DFT results

Formula & Space group & System & Functional & Remark & Computed band-gap energy [eV] & experiment \\
\hline
W2Ti2SeSTe6 & Pm & -0.75% biaxial strain in the (001) plane & optB88-vdW & - & 0.00 & - \\
TiSi2O6 & C222 & at 3 GPa & PBE & - & 4.17 & - \\
In2AlPAs2 & Cm & - & GW (G0W0 from PBEsol) & - & 0.99 & - \\
ordered Ge0.125Si0.875 & Pm & lattice fixed to that of SnSi7 & HSEsol & - & 0.91 & - \\
InNTi2 MAX phase & - & under uniaxial strain of -2.25% in the [11-20] direction & rSCAN & - & 0.00 & unstrained InNTi2 (Cr2AlC type, P63/mmc): band gap = 0 eV (a metal, no gap) \\
O2Sc2Te & I4/mmm & under uniaxial strain of +1% in the [001] direction & PBE & doubtful: the gap is so narrow that the bands may be crossed or inverted & 0.09 & - \\
ordered Ge0.5Si2.5N4 & R-3m & +1.6% (0001) biaxial strain & HSE06@PBE & - & 3.36 & - \\
Ti4O5 & I4/m & at 6 GPa & rSCAN & - & 0.00 & - \\